With r2SCAN, we obtain for Nb6C5As [#162] an average DOS within approximately ±0.4 eV of the Fermi level of 0.472 states/eV per atom.
With HSE06@PBE, we obtain for HfZrSn2S8 [#12] a theoretical smallest direct gap of 1.210 eV.
With SevenNet-l3i5 (machine-learned potential), we obtain for Ba6Mo3O14 [P3] a C44 of 20.44 GPa, an isotropic Poisson ratio (VRH) of 0.331, a longitudinal acoustic velocity (polycrystalline average) of 3.433 km/s, a polycrystalline shear wave velocity of 1.726 km/s and a Debye temperature from elastic wave velocities of 215.6 K.
Calculations on Ag8Tl [I4/mmm] with PBEsol (remark: doubtful: the k-mesh, or the interpolation on it, may be too coarse) yield an average DOS within approximately ±0.2 eV of the Fermi level of 0.273 states/eV per atom.